Within r²SCAN, a NH-decorated O vacancy near the interface of monoclinic HfO₂(001) on an amorphous SiO₂ layer (6.2 Å into the a-SiO₂ from interface 1) (remark: one site in one model; not checked against measurements) is found to have a binding energy (positive if bound) relative to a free NH radical, charge 0 before and after of 5.89 eV, a binding energy (positive if bound) relative to a free NH radical (Fermi level at mid-gap of monoclinic HfO2) of 5.89 eV and a binding energy (positive if bound) relative to a free NH radical (Fermi level at the CBM of monoclinic HfO2) of 5.89 eV.